DFT results

Ga3MgY4 [#123], zinc on the magnesium site, sublattice concentration 1/4; r2SCAN; lattice constant a 5.089 Å; lattice constant c 7.192 Å; mean distance from the doped site to its 8 nearest neighbours 3.055 Å; change in volume per atom -1.096 %
CsIO6Pd [#149], neutral krypton interstitial defect, supercell of 27 atoms; r2SCAN; largest shift of a host atom 0.372 Å
ordered Sn0.5Ge0.5InP2 [#42]; r2SCAN+D3(BJ)-ATM; density of states within about 0.4 eV of the Fermi level 0.123 states/eV per atom
Ir5Ta4Zn [#123]; PBEsol; density of states within about 0.2 eV of the Fermi level 0.712 states/eV per atom; shear modulus (Hill average) 109.8 GPa; Young's modulus (Hill average) 291.4 GPa; elastic constant C11 421.7 GPa; elastic constant C12 199.5 GPa; elastic constant C13 217.6 GPa
Fe4MnNi4Pd [#99]; SevenNet-0 (machine-learned potential); bulk modulus 188 GPa
La2Ni3Ru [#166]; HISS+SOC; density of states within about 0.4 eV of the Fermi level 0.501 states/eV per atom
wurtzite-stannite Cu2HgS4Si, gallium on the mercury site, sublattice concentration 1/4; r2SCAN; substitution energy 0.08 eV
PPd8Zn2 [#123], neutral zinc vacancy, 44 atoms per supercell, pure elements as reference; HSE06 (remark: doubtful: it includes the strain energy of another functional's geometry); formation energy 2.99 eV
Al4Ir3 [#166]; r2SCAN; volume 14.8 Å³/atom
Ca10InLi [#2]; HSE06; computed band gap 0.00 eV
La2SbTe3(100) [#129], slab thickness = 6.6 Å; LDA; work function 4.38 eV
RuPt4NiGe4 [Amm2], neutral Ge vacancy (next to 6 Pt and 1 Ru), 30-atom cell; r2SCAN; density of states within about 0.4 eV of the Fermi level 0.478 states/eV per atom
Co3Pd [#123], neutral boron interstitial defect, supercell of 32 atoms; r2SCAN (remark: doubtful); net spin moment of the cell 47.26 μB
Co7IrRh6 [#156], copper on the cobalt site (site 7 of 7), 14.3% Cu-doped; PBEsol; lattice constant a 2.622 Å; lattice constant c 29.00 Å; mean distance from the doped site to its 12 nearest neighbours 2.594 Å; change in volume per atom 0.671 %
YTlP2Se6 [P21]; HSE06; computed widest gap near the Fermi level 2.382 eV; computed gap between filled and empty levels 2.382 eV
Cu2S3Si(110) [#36], slab thickness = 10.9 Å; HISS; electron affinity 3.46 eV
As3BiS6 [#11], isolated sheet, 2 layers thick; rVV10; computed band gap 0.77 eV
B8Co3Fe5 [#8]; OFR2 (remark: doubtful: it includes the strain energy of another functional's geometry); formation energy -0.35 eV/atom
Ag4AuBa5(110) [#123], slab thickness = 8.5 Å; r2SCAN; density of states within about 0.2 eV of the Fermi level 0.970 states/eV per atom
Ge4NbW(110) [#12], slab thickness = 12.4 Å; r2SCAN; density of states within about 0.2 eV of the Fermi level 0.438 states/eV per atom
Cr3Si [Pm-3n], Hf substituting for Cr, 1 in 24; r2SCAN+rVV10; substitution energy 1.07 eV
hexagonal palladium monotelluride, silicon on the palladium site, sublattice concentration 1/16; r2SCAN; density of states within about 0.4 eV of the Fermi level 0.526 states/eV per atom
LaAl2C2 [P-3m1], (10-11) surface, 8.2 Å film; r2SCAN (remark: doubtful); work function 2.32 eV
GeNi6Pt [#187], neutral platinum-on-nickel antisite (site 1 of 2), supercell of 24 atoms; r2SCAN; density of states within about 0.4 eV of the Fermi level 1.092 states/eV per atom; spin polarisation near the Fermi level -47.78 %; largest spin moment on one atom 0.526 μB